At the DFT-r2SCAN level, the (101) surface plane of Mg$_4$ScY$_5$ in P4/mmm, no. 123 (outermost layer 0.5 Mg (out of YMg), subsurface YMg$_{0.5}$ (out of YMg), YMg and YSc) shows a local magnetic moment of the topmost Sc atoms of 0.21 Bohr magnetons.

According to DFT-r2SCAN, the (001) surface plane of TiYGe in I4/mmm, no. 139 (outermost layer Y, subsurface Ge) has a local magnetic moment of the topmost Ti atoms of 0.96 Bohr magnetons.

At the DFT-r2SCAN level, the (001) surface of VO2(B) in C2/m (ending in O over V) shows a local magnetic moment of the topmost V atoms of 0.26 Bohr magnetons.

According to DFT-r2SCAN, the (100) surface plane of CdCu$_2$Gd$_2$ in P4/mbm, no. 127 (outermost layer a half-occupied layer of Cd, subsurface Cu) has a local magnetic moment of the topmost Gd atoms of 7.23 Bohr magnetons.

According to DFT-r2SCAN, the (107) surface of Ce2NiGa10 in I4/mmm (ending in Ga over 2 Ga) has a local magnetic moment of the topmost Ce atoms of 1.00 Bohr magnetons.

At the DFT-r2SCAN level, the (010) surface plane of V$_2$Cu$_3$O$_8$ in P2$_1$/c, no. 14 (outermost layer O (out of CuO), subsurface Cu (out of CuO), O, V, CuO$_4$, V, O and CuO) shows a local magnetic moment of the topmost Cu atoms of 0.55 Bohr magnetons.

At the r²SCAN+U level, the (001) surface plane of distorted infinite-layer FeCaO$_2$ (outermost layer Ca, subsurface 2 O) shows a local magnetic moment of the topmost Fe atoms of 3.33 Bohr magnetons.

At the r²SCAN+U level, the (10-1) surface plane of CoMnP$_2$O$_8$ in P2$_1$/m, no. 11 (outermost layer 2 O, subsurface O) shows a local magnetic moment of the topmost Co atoms of 2.91 Bohr magnetons and a local magnetic moment of the topmost Mn atoms of 3.26 Bohr magnetons.

At the DFT-r2SCAN level, the (010) surface plane of AuPdF$_4$ in C2/c, no. 15 (outermost layer a half-occupied layer of Au, subsurface 2 F) shows a local magnetic moment of the topmost Pd atoms of 0.61 Bohr magnetons.

According to r²SCAN+U+rVV10, the (11-21) surface plane of CdI2-type TiCl$_2$ (outermost layer Cl, subsurface Ti) has a local magnetic moment of the topmost Ti atoms of 1.50 Bohr magnetons.

At the DFT-r2SCAN level, the (102) surface plane of rutile-type PdF$_2$ in P4$_2$/mnm, no. 136 (outermost layer F, subsurface Pd) shows a local magnetic moment of the topmost Pd atoms of 0.10 Bohr magnetons.

At the DFT-r2SCAN level, the (10-10) surface plane of Cu$_2$Pt$_3$Pd in P-3m1, no. 164 (outermost layer Pt (out of PtCu), subsurface Cu (out of PtCu) and PdPt) shows a local magnetic moment of the topmost Pd atoms of 0.08 Bohr magnetons.

According to DFT-r2SCAN, the (100) surface of Na2Mn(NH2)4 in P21/c (ending in 2 H over half a plane of H, half a plane of N, N, half a plane of H and NaMn) has a local magnetic moment of the topmost Mn atoms of 3.96 Bohr magnetons.

At the r²SCAN+U level, the (110) surface plane of VNbO$_4$ in I4$_1$md, no. 109 (outermost layer 2 O, subsurface NbV) shows a local magnetic moment of the topmost V atoms of 1.48 Bohr magnetons.

At the DFT-r2SCAN level, the (001) surface plane of CuAu-type PtNi (outermost layer a half-occupied layer of Ni, subsurface Pt) shows a local magnetic moment of the topmost Ni atoms of 1.11 Bohr magnetons and a local magnetic moment of the topmost Pt atoms of 0.37 Bohr magnetons.

According to DFT-r2SCAN, the (111) surface plane of full-Heusler MnRu$_2$Ge (outermost layer a half-occupied layer of Ge, subsurface Ru) has a local magnetic moment of the topmost Mn atoms of 3.44 Bohr magnetons.